| formula | case | theory | remark | result |
|---|---|---|---|---|
| a-HfO$_{2}$ slab with 6.7 surface OH per nm² | reaction O-H* + ZnEt2 → O-ZnEt* + C2H6 (ZnEt2 = diethylzinc) at a full inhibitor layer of (dimethylamino)trimethylsilane (bound by SiMe3(NMe2) + H* → SiC3H9* + C2H7N; 2.5 per nm²), less one molecule per cell,, lateral cell area 1.19 nm², under 10 Pa of gas | transition-state theory on rev-vdW-DF2//r2SCAN+rVV10 | not checked against measurements; one patch of a glass that a learned potential made; with estimated vibrations | log10 of the net rate per site in s⁻¹, ignoring competing reactions (150 °C) 4.1; log10 of the net rate per site in s⁻¹, ignoring competing reactions (250 °C) 3.4; log10 of the net rate per site in s⁻¹, ignoring competing reactions (350 °C) 2.8 |
| clean ruthenium (0001) surface | reaction HfCp(NMe2)3 → C11H22HfN3* + H* (by C-H scission; HfCp(NMe2)3 = (cyclopentadienyl)tris(dimethylamido)hafnium) at a full inhibitor layer of butyl(dimethylamino)dimethylsilane (bound by SiMe2(nBu)(NMe2) → SiC8H20N* + ½ H2; 1.9 per nm²), less one molecule per cell,, lateral cell area 1.57 nm², under 10 Pa of gas | transition-state theory on rev-vdW-DF2//r2SCAN+rVV10 | not checked against measurements; an unconfirmed saddle; assumes that the H is carried off; the inhibitors move aside, over an unknown barrier; with estimated vibrations | log10 of the net rate per site in s⁻¹, ignoring competing reactions (150 °C) 4.1; log10 of the net rate per site in s⁻¹, ignoring competing reactions (250 °C) 3.9; log10 of the net rate per site in s⁻¹, ignoring competing reactions (350 °C) 2.6 |
| SiO$_{2}$(101) (α-cristobalite, 4.9 surface Cl/nm²) | reaction Cl* + Hf(NEtMe)4 → NEtMe* + HfCl(NEtMe)3 (Hf(NEtMe)4 = tetrakis(ethylmethylamido)hafnium), lateral cell area 1.63 nm², under 10 Pa of gas | transition-state theory on ωB97M-V//r2SCAN+rVV10 | r2SCAN+rVV10 missed its lab check on sticking probabilities; a lower path may exist | log10 of the net rate per site in s⁻¹, ignoring competing reactions (150 °C) -6.4; log10 of the net rate per site in s⁻¹, ignoring competing reactions (250 °C) -6.1; log10 of the net rate per site in s⁻¹, ignoring competing reactions (350 °C) -5.8; log10 of the net rate per site in s⁻¹, ignoring competing reactions (450 °C) -5.6 |
| clean (100)-oriented TiN surface | reaction [C6H6N]* + Ru(cymene)(chd) → [C6H6N]Ru(cymene)* + chd (Ru(cymene)(chd) = (1,3-cyclohexadiene)(p-cymene)ruthenium) at a full inhibitor layer of aniline (bound by aniline → C6H6N* + ½ H2; 4.5 per nm²), less one molecule per cell,, lateral cell area 1.78 nm², under 10 Pa of gas | transition-state theory on r2SCAN+rVV10 | not checked against measurements; a spectator ligand has slipped on or left its metal; an unconfirmed saddle; its electronic state is in doubt; with estimated vibrations | Arrhenius activation energy of the reaction from the adsorbed state (250 °C) 2.61 eV; log10 of the prefactor of the reaction from the adsorbed state in s⁻¹ (250 °C) 12.6; log10 of the rate constant of the reaction from the adsorbed state in s⁻¹ (250 °C) -12.5 |
| native oxide of Co metal (wurtzite CoO(0001) model, 5.7 bridging OH groups per nm²) | reaction O-H* + Hf(NMe2)4 → O-Hf(NMe2)3* + HNMe2 (Hf(NMe2)4 = tetrakis(dimethylamido)hafnium) at a full inhibitor layer of (dimethylamino)trimethylsilane (bound by SiMe3(NMe2) + H* → SiC3H9* + C2H7N; 2.8 per nm²), less one molecule per cell,, lateral cell area 1.40 nm², under 10 Pa of gas | transition-state theory on r2SCAN+rVV10 | not checked against measurements; with estimated vibrations | Arrhenius activation energy of the reaction from the adsorbed state (250 °C) 0.13 eV; log10 of the prefactor of the reaction from the adsorbed state in s⁻¹ (250 °C) 13.1; log10 of the rate constant of the reaction from the adsorbed state in s⁻¹ (250 °C) 11.9; log10 of the reverse rate constant in s⁻¹ (250 °C) 5.5; log10 of the reaction probability per collision (250 °C) -5.2 |
| bare W(110) | MoOF4 adsorbed on a full inhibitor layer of aniline (bound by aniline → C6H6N* + ½ H2; 2.7 per nm²), less one molecule per cell,, 1.48 nm² cell | rev-vdW-DF2//r2SCAN+rVV10 | not checked against measurements | molecular adsorption energy (negative if bound) -3.85 eV |
| Si0.5Ge0.5(100), with OH on each dimer's Si and H on its Ge, on alternate sides of the row | reaction O-[C3H9Si]* + HfCl4 → O-HfCl3* + [C3H9Si]Cl at a full inhibitor layer of (dimethylamino)trimethylsilane (bound by SiMe3(NMe2) + H* → SiC3H9* + C2H7N; 3.3 per nm²), 1.22 nm² cell, gas at 10 Pa | transition-state theory on ωB97M-V//r2SCAN+rVV10 | not checked against measurements; a higher saddle may lie on the way; one random arrangement of the alloy; with estimated vibrations | Arrhenius activation energy of the reaction from the adsorbed state (250 °C) 2.40 eV; log10 of the rate constant of the reaction from the adsorbed state in s⁻¹ (250 °C) -11.0; log10 of the reverse rate constant in s⁻¹ (250 °C) 7.8; log10 of the reaction probability per collision (250 °C) -24.6 |
| disordered RuO2 layer on Ru(0001), with 3.8 OH per nm² (a model of ruthenium's native oxide), carrying the product of O-H* + Mo(NMe2)4 → O-Mo(NMe2)3* + HNMe2 | reaction Mo(NMe2)3* + H2 → MoH(NMe2)2* + HNMe2, simulation cell cross-section 1.57 nm² | r2SCAN+rVV10 | one patch of a glass that a learned potential made; the precursor's own reaction is doubtful | Bader charge of the reacting Mo atom at the transition state 2.31 e; Bader charge of the reacting N atom at the transition state -1.14 e |
| amorphous Al2O3 with 7.2 OH per nm² | MoCl5 adsorbed on a full inhibitor layer of trimethoxy(phenyl)silane (bound by SiPh(OMe)3 + H* → SiC8H11O2* + CH4O; 1.8 per nm²), 1.11 nm² cell, gas at 10 Pa | transition-state theory on optB88-vdW//r2SCAN+rVV10 | not checked against measurements; one patch of a glass that a learned potential made; the slab has a lower form; with estimated vibrations | log10 of the equilibrium fractional coverage by the intact molecule, ignoring reactions (400 °C) -6.1 |
| clean copper (111) surface | bis(N,N'-diisopropylacetamidinato)cobalt adsorbed, simulation cell cross-section 1.48 nm² | r2SCAN+rVV10 | a lower, reacted state exists; the adsorbed molecule has a nearly broken bond | molecular adsorption energy (negative if bound) -2.05 eV |
| silicon (100) surface, 2×1 dimer reconstruction, with one hydrogen atom on each dimer atom | reaction C4H10O3P* + H2 → BuPO3H2 + H* at a full inhibitor layer of butylphosphonic acid (bound by BuPO3H2 + H* → PC4H10O3* + H2; 5.1 per nm²), simulation cell cross-section 1.18 nm² | optB88-vdW//r2SCAN+rVV10 | r2SCAN+rVV10 missed its lab check on layers' densities and losses; from a constrained structure, not a true saddle | activation barrier (from the adsorbed state) 2.70 eV; transition-state energy (relative to the separated reactants) 2.61 eV |
| clean molybdenum (110) surface | (cyclopentadienyl)indium adsorbed on a full inhibitor layer of (dimethylamino)trimethylsilane (bound by SiMe3(NMe2) → SiC5H14N* + ½ H2; 2.0 per nm²), lateral cell area 1.54 nm², under 10 Pa of gas | transition-state theory on r2SCAN+rVV10 | not checked against measurements; it binds more strongly between the inhibitors; rates may be too high at low temperature; with estimated vibrations | log10 of the equilibrium fractional coverage by the intact molecule, ignoring reactions (250 °C) -8.9 |
| amorphous MoO$_{3}$ with an OH density of 4.1 nm⁻², as a model of native Mo oxide | reaction Ru(tmm)(CO)3 → Ru(tmm)(CO)2* + CO (Ru(tmm)(CO)3 = tricarbonyl(trimethylenemethane)ruthenium) at a full inhibitor layer of ethanol (bound by EtOH + OH* → C2H5O* + H2O; 3.4 per nm²), less one molecule per cell,, lateral cell area 1.46 nm², under 10 Pa of gas | transition-state theory on r2SCAN+rVV10 | not checked against measurements; from a constrained structure, not a true saddle; one patch of a glass that a learned potential made; with estimated vibrations | log10 of the prefactor of the reaction from the adsorbed state in s⁻¹ (250 °C) 14.0; log10 of the rate constant of the reaction from the adsorbed state in s⁻¹ (250 °C) -1.2 |
| H-passivated 4H-SiC(0001) with one H atom per top-layer Si | reaction Si-H* + MoCl5 → Si-MoCl4* + HCl, lateral cell area 0.98 nm², under 10 Pa of gas | transition-state theory on optB88-vdW//r2SCAN+rVV10 | r2SCAN+rVV10 missed its lab check on sticking probabilities; from a constrained structure, not a true saddle; on the hexagonally stacked one of this polytype's two terraces; with estimated vibrations | log10 of the net rate per site in s⁻¹, ignoring competing reactions (150 °C) -19.9; log10 of the net rate per site in s⁻¹, ignoring competing reactions (250 °C) -16.3; log10 of the net rate per site in s⁻¹, ignoring competing reactions (350 °C) -13.8; log10 of the net rate per site in s⁻¹, ignoring competing reactions (450 °C) -11.9 |
| bare CoSi2(111), ending in a Si-Co-Si trilayer | reaction Hf(NMe2)4 → C8H23HfN4* + H* (by C-H scission; Hf(NMe2)4 = tetrakis(dimethylamido)hafnium) at a full inhibitor layer of butanethiol (bound by BuSH → C4H9S* + H*; 3.6 per nm²), 1.10 nm² cell, gas at 10 Pa | transition-state theory on rev-vdW-DF2//r2SCAN+rVV10 | not checked against measurements; a product has no bond to the surface, and might desorb; assumes that the H is carried off; from a constrained structure, not a true saddle; with estimated vibrations | log10 of the net rate per site in s⁻¹, ignoring competing reactions (150 °C) -25.4; log10 of the net rate per site in s⁻¹, ignoring competing reactions (250 °C) -22.2; log10 of the net rate per site in s⁻¹, ignoring competing reactions (350 °C) -20.1 |
| a-Ta$_{2}$O$_{5}$ (4.7 OH nm⁻²) bearing O-Ru(cymene)(chd·H)* from O-H* + Ru(cymene)(chd) → O-Ru(cymene)(chd·H)* | H2 adsorbed, simulation cell cross-section 1.27 nm² | HSE06-D3(BJ)//r2SCAN+rVV10 | not checked against measurements; one patch of a glass that a learned potential made; the slab has a lower form | molecular adsorption energy (negative if bound) -0.15 eV |
| Cu$_{2}$O(100) with bridging OH at an areal density of 5.6/nm², standing in for copper's native oxide | reaction O-H* + MoO2(acac)2 → O-MoO(OH)(acac)2* (MoO2(acac)2 = bis(acetylacetonato)dioxomolybdenum), simulation cell cross-section 1.43 nm² | optB88-vdW//r2SCAN+rVV10 | not checked against measurements | reaction energy (from the separated reactants to the adsorbed products, with the surface annealed) -1.53 eV |
| hexagonal La$_{2}$O$_{3}$(0001) surface with a hydroxyl density of 10.0 OH/nm² | reaction Ru(tmm)(CO)3 → Ru(tmm)(CO)2* + CO (Ru(tmm)(CO)3 = tricarbonyl(trimethylenemethane)ruthenium), simulation cell cross-section 1.20 nm² | HSE06-D3(BJ)//r2SCAN+rVV10 | r2SCAN+rVV10 missed its lab check on barriers; a lower path may exist; other bonds change too; the slab has a lower form; the surface has many forms, and lower ones may exist | transition-state energy (relative to the separated reactants) 0.65 eV |
| bare C54-phase TiSi$_{2}$(001) | reaction [C4H9O3P]H* + Hf(NMe2)4 → [C4H9O3P]Hf(NMe2)3* + HNMe2 (Hf(NMe2)4 = tetrakis(dimethylamido)hafnium) at a full inhibitor layer of butylphosphonic acid (bound by BuPO3H2 → PC4H10O3* + H*; 3.8 per nm²), less one molecule per cell,, lateral cell area 1.57 nm², under 10 Pa of gas | transition-state theory on optB88-vdW//r2SCAN+rVV10 | not checked against measurements; from a constrained structure, not a true saddle; the slab has a lower form; the true top may be higher; with estimated vibrations | Arrhenius activation energy of the reaction from the adsorbed state (250 °C) 0.20 eV; log10 of the rate constant of the reaction from the adsorbed state in s⁻¹ (250 °C) 6.1; log10 of the reaction probability per collision (250 °C) -3.0 |